Calculated properties

compound & system & functional & remark & result \\
\hline
amorphous InGaZnO4 (cooled at 270 K/ps) & In atom (bonded to 5 O; 3.78 Å from the defect) at interstitial H (charge -1; as H on metal; nearest metals In at 1.7 Å, Zn at 3.0 Å, Ga at 3.2 Å, Zn at 3.4 Å and Zn at 3.5 Å) & r2SCAN & not checked against measurements; a learned potential made the glass; usually not the lowest form at this charge; without the cell's charged background, about 0.2 eV higher per unit of positive charge; with the core hole its sign may differ & initial-state In 1s binding-energy shift (relative to its element's mean in the defect-free film) 0.20 eV; initial-state In 1s binding-energy shift (relative to the same atom without the defect) -0.07 eV \\
amorphous form of In$_2$O$_3$ & In atom (bonded to 6 O; 2.71 Å from the defect) at interstitial H (charge -1; as a hydroxyl; nearest metals In at 2.6 Å, In at 2.7 Å, In at 2.7 Å, In at 2.8 Å and In at 2.9 Å) & r2SCAN & not checked against measurements; a learned potential made the glass; it may ionize in a larger cell; metals trap two of the electrons, and in HSE06 such forms are almost never as stable as charge +1; without the cell's charged background, about 0.2 eV higher per unit of positive charge; with the core hole its sign may differ & initial-state In 1s binding-energy shift (relative to its element's mean in the defect-free film) -0.49 eV; initial-state In 1s binding-energy shift (relative to the same atom without the defect) -0.24 eV \\
amorphous indium gallium zinc oxide with an atomic ratio of In:Ga:Zn = 2:1:2 & In atom (bonded to 5 O; 3.81 Å from the defect) at an O vacancy (charge 0; the missing O was bonded to 3 In and 1 Ga; nearest metals Ga at 1.8 Å, In at 2.0 Å, In at 2.4 Å, In at 2.5 Å and Ga at 3.5 Å) & r2SCAN & not checked against measurements; a learned potential made the glass; with the core hole its sign may differ & initial-state In 1s binding-energy shift (relative to its element's mean in the defect-free film) -0.19 eV; initial-state In 1s binding-energy shift (relative to the same atom without the defect) -0.17 eV \\
amorphous indium gallium zinc oxide with an atomic ratio of In:Ga:Zn = 3:1:2 & In atom (bonded to 6 O; to 5 O without the defect; 2.76 Å from the defect) at interstitial H (charge -1; as a hydroxyl; nearest metals Zn at 2.3 Å, Zn at 2.5 Å, In at 2.8 Å, In at 2.8 Å and Zn at 2.9 Å) & r2SCAN & not checked against measurements; a learned potential made the glass; it may ionize in a larger cell; metals trap two of the electrons, and in HSE06 such forms are almost never as stable as charge +1; without the cell's charged background, about 0.2 eV higher per unit of positive charge; with the core hole its sign may differ & initial-state In 1s binding-energy shift (relative to its element's mean in the defect-free film) 0.69 eV; initial-state In 1s binding-energy shift (relative to the same atom without the defect) 0.16 eV \\
amorphous indium gallium zinc oxide with an atomic ratio of In:Ga:Zn = 5:1:6 & In atom (neighbours O at 2.11, 2.13, 2.16, 2.19 and 2.21 Å; nearest metal Zn at 3.17 Å; 2.5 Å from the defect) at interstitial H (charge +1; as a hydroxyl; nearest metals Zn at 2.5 Å, In at 2.5 Å, Ga at 2.6 Å, Zn at 2.7 Å and Zn at 3.0 Å) & r2SCAN & not checked against measurements; a learned potential made the glass; includes a lasting rearrangement of the glass; without the cell's charged background, about 0.2 eV higher per unit of positive charge; with the core hole its sign may differ & initial-state In 1s binding-energy shift (relative to its element's mean in the defect-free film) 0.58 eV; initial-state In 1s binding-energy shift (relative to the same atom without the defect) 0.25 eV \\
amorphous indium gallium zinc oxide with an atomic ratio of In:Ga:Zn = 1:3:2 & In atom (bonded to 6 O; 2.70 Å from the defect) at an O vacancy holding two H (charge +2; as one H on metal and a hydroxyl; the missing O was bonded to 2 Ga and 1 Zn; nearest metals Ga at 1.7 Å, Zn at 1.9 Å, Ga at 2.5 Å, Ga at 3.1 Å and In at 3.5 Å) & r2SCAN & not checked against measurements; a learned potential made the glass; without the cell's charged background, about 0.2 eV higher per unit of positive charge; with the core hole its sign may differ & initial-state In 1s binding-energy shift (relative to its element's mean in the defect-free film) -0.30 eV; initial-state In 1s binding-energy shift (relative to the same atom without the defect) 0.29 eV \\
amorphous indium-gallium oxide (3:1 In:Ga) & In atom (neighbours O at 2.05, 2.14, 2.15, 2.19 and 2.19 Å; nearest metal Ga at 3.11 Å), defect-free quenched configuration #3 & r2SCAN & not checked against measurements; a learned potential made the glass & initial-state In 1s binding-energy shift (relative to its element's mean in the defect-free film) 0.37 eV \\
amorphous In-Zn oxide (In:Zn = 1:1) & In atom (bonded to 6 O; 2.73 Å from the defect) at interstitial H (charge +1; as a hydroxyl; nearest metals In at 2.6 Å, Zn at 2.6 Å, In at 2.7 Å, In at 2.9 Å and In at 3.0 Å) & r2SCAN & not checked against measurements; a learned potential made the glass; includes a lasting rearrangement of the glass; without the cell's charged background, about 0.2 eV higher per unit of positive charge; with the core hole its sign may differ & initial-state In 1s binding-energy shift (relative to its element's mean in the defect-free film) 0.15 eV; initial-state In 1s binding-energy shift (relative to the same atom without the defect) 0.19 eV \\